DFT results

Br3 Ca1 I3 Mg2 in #157, window: 90 400 by perturbation theory for the Raman spectrum (r²SCAN, on optB88-vdW's modes) -> scattering efficiency of the strongest Raman line between 90 and 400 cm⁻¹ 279.1 10⁻⁹ per cm and steradian, scattering efficiency of all the Raman lines between 90 and 400 cm⁻¹, longitudinal ones aside 318.7 10⁻⁹ per cm and steradian, share of the strongest Raman line between 90 and 400 cm⁻¹ in the area of all above 50 cm⁻¹, longitudinal ones aside 82 %